Computed values

amorphous InGaZnO4 of low density (5.24 g/cm³), In atom (bonded to 5 O; 3.90 Å from the defect) at an O vacancy holding one H (charge +1; as H on metal; the missing O was bonded to 1 Ga and 2 Zn; nearest metals Ga at 1.6 Å, Zn at 2.0 Å, Zn at 2.1 Å, Zn at 3.4 Å and Ga at 3.6 Å) by DFT-r2SCAN (remark: not checked against measurements; a learned potential made the glass; without the cell's charged background, about 0.2 eV higher per unit of positive charge; with the core hole its sign may differ) → initial-state In 1s binding-energy shift (relative to its element's mean in the defect-free film) 0.18 eV, initial-state In 1s binding-energy shift (relative to the same atom without the defect) 0.14 eV
amorphous phase of In-Ga-Zn-O with 2:1:1 cation stoichiometry, In atom (bonded to 6 O; 3.84 Å from the defect) at an O vacancy (charge 0; the missing O was bonded to 2 In and 2 Zn; nearest metals Zn at 1.6 Å, In at 1.9 Å, In at 2.2 Å, Zn at 2.4 Å and In at 3.5 Å) by DFT-r2SCAN (remark: not checked against measurements; a learned potential made the glass; with the core hole its sign may differ) → initial-state In 1s binding-energy shift (relative to its element's mean in the defect-free film) 0.12 eV, initial-state In 1s binding-energy shift (relative to the same atom without the defect) 0.24 eV
amorphous phase of In-Ga-Zn-O with 10:1:1 cation stoichiometry, In atom (neighbours O at 1.98, 2.05, 2.08 and 2.10 Å; nearest metal Ga at 3.17 Å; 3.45 Å from the defect) at interstitial H (charge +1; as a hydroxyl; nearest metals In at 2.6 Å, In at 2.6 Å, Ga at 2.7 Å, In at 3.1 Å and Zn at 3.2 Å) by DFT-r2SCAN (remark: not checked against measurements; a learned potential made the glass; without the cell's charged background, about 0.2 eV higher per unit of positive charge; with the core hole its sign may differ) → initial-state In 1s binding-energy shift (relative to its element's mean in the defect-free film) 0.19 eV, initial-state In 1s binding-energy shift (relative to the same atom without the defect) 0.41 eV
amorphous phase of In-Ga-Zn-O with 2:1:2 cation stoichiometry, In atom (bonded to 5 O; 2.79 Å from the defect) at an O vacancy (charge +2; the missing O was bonded to 2 In and 2 Zn; nearest metals In at 2.4 Å, Zn at 2.7 Å, In at 2.8 Å, Zn at 3.2 Å and In at 3.6 Å) by DFT-r2SCAN (remark: not checked against measurements; a learned potential made the glass; includes a lasting rearrangement of the glass; without the cell's charged background, about 0.2 eV higher per unit of positive charge; with the core hole its sign may differ) → initial-state In 1s binding-energy shift (relative to its element's mean in the defect-free film) -0.13 eV, initial-state In 1s binding-energy shift (relative to the same atom without the defect) -0.40 eV